Compound & System & Functional & Remark & Arrhenius activation energy for reaction from the adsorbed state (250 °C) [eV] & log k (base 10, k in s⁻¹) for the surface reaction from the adsorbed state at 250 °C & log10 of the backward rate constant (s⁻¹) at 250 °C & log10 of the probability of reaction per gas-surface collision at 250 °C \\
\hline
a-SiO2 slab with 4.1 surface OH per nm² & reaction O-H* + SiH3(NSi2H6) → O-SiH3* + disilazane, 1.45 nm² supercell, gas pressure 10 Pa & transition-state theory on ωB97M-V//r²SCAN+rVV10 & r2SCAN+rVV10 missed its lab check on sticking probabilities; one patch of a glass that a learned potential made; the slab has a lower form & 0.62 & 5.1 & 1.1 & -5.9 \\